DFT results

tetragonal GaAlSb₂ (P4̄m2), point defect As_Ga, chemically ordered alloy by DD-RSH-CAM -> nearest-neighbor As-Sb distance (charge state +2) 2.68 Å, off-centre displacement of the As atom at charge +2 0.01 Å, nearest-neighbor As-Sb distance (charge state +1) 2.72 Å, off-centre displacement of the As atom at charge +1 0.01 Å, nearest-neighbor As-Sb distance (charge state 0) 2.75 Å, off-centre displacement of the As atom at charge 0 0.04 Å
hydroxylated α-Al₂O₃(0001) surface with 15.3 bridging OH groups per nm², band of the O-H stretch of hydrogen-bonded OH bonded to two Al and Hf (the higher in wavenumber of 2 such; one mode per cell) at the reacting site after the step O-H* + Hf(OMe)4 → O-Hf(OMe)3* + MeOH, cell area 1.4 nm² by rev-vdW-DF2 (remark: the product may have lower forms) -> d_avg of the bonds involved in the stretching mode 0.978 Å
hydroxylated wurtzite ZnO(0001) (5.6 bridging OH/nm²), O atom (bonded to C, and to 2 Zn of the surface) of intact adsorbed hexafluoroacetylacetone (enol), adsorption density 0.92 nm⁻² by r2SCAN+rVV10 (remark: the slab has an unscreened polarization field; a bond of the surface opens) -> oxygen–carbon bond length 1.32 Å, shortest O–Zn_surf bond distance 2.23 Å, length of the longest bond from oxygen to surface zinc 2.24 Å, height above the topmost non-hydrogen atom of the adsorbate-free surface 0.1 Å
Mg substituting for Si at the (211) twin boundary in C11b WSi2, one solute atom per 0.85 nm² by r²SCAN (remark: not checked against measurements) -> ΔW_sep per solute atom (Rice-Wang), solute at the most stable site of either fracture surface, negative for embrittlement 0.72 eV, change in ideal work of separation per area, solute in its most stable free-surface site on either side 0.13 J/m2, ΔE_seg,surf vs substitutional site in bulk WSi₂, most stable site on either fracture surface, negative if bound -0.48 eV
a shorted capacitor of polar (Pca21) Hf0.5Zr0.5O2 (001) between Ti-ended TiN(111) electrodes, 8 cation planes thick, ordered alloy, rock-salt TiN strained to fit the film, abrupt single-domain model, polarization counted from cubic fluorite, with 1/2 O removed for each outermost cation at its top interface, polarized toward the top interface by LDA on r2SCAN+rVV10 geometries (remark: the same calculation in HSE06 missed its lab check; the film became distorted at an interface) -> electron Schottky barrier height with polarization pointing away from the interface 0.80 eV, electron barrier height for polarization directed toward the interface 0.32 eV
In₂O₃ in the amorphous phase, O atom (neighbours In at 2.20 Å (which has 4 O), In at 2.23 Å (6 O), In at 2.32 Å (5 O), In at 2.42 Å (5 O); 2.43 Å from the defect) at an O vacancy holding one H (charge +1; as H on metal; the missing O was bonded to 3 In; nearest metals In at 2.1 Å, In at 2.2 Å, In at 2.3 Å, In at 3.1 Å and In at 3.2 Å) by HSE06 on r2SCAN geometries (remark: such values missed their lab check; a learned potential made the glass; the sign means little, as η is near 1) -> C_Q (e²qQ/h) of ¹⁷O 2.27 MHz, EFG asymmetry parameter η 0.95
the aqueous conversion of [MoO(C2H4NO2)(OH)2(H2O)] (distorted octahedral, doublet, ligand bound by 1 amine N and 1 carboxyl O) to [MoO(C2H5NO2)(OH)3] (trigonal bipyramidal, doublet, ligand bound by 1 carboxyl O, protonated at amine N), balanced by liquid water; ligand, in any protonation state: glycinate by r2SCAN-D4/SMD//B3LYP-D4 with no outer waters (remark: not checked against measurements) -> standard Gibbs free energy change at 25 °C -5.4 kJ mol⁻¹
reaction Al(N(CH3)2)2(Cp)* → Al(N(CH3)2)2* + (Cp)* on Al/Cu-terminated θ-CuAl2(101) by RPBE//rev-vdW-DF2 (remark: this method puts whole depositions too far uphill; the surface itself rearranges) -> Δ_rE for separately adsorbed species -0.01 eV